Simulation summary

orthorhombic MgPd$_{2}$Si (Pnma)
functional: DFT (r2SCAN)
average QTAIM atomic volume of Mg: 6.0 Å3
average QTAIM atomic volume of Pd: 21.2 Å3
average QTAIM atomic volume of Si: 14.1 Å3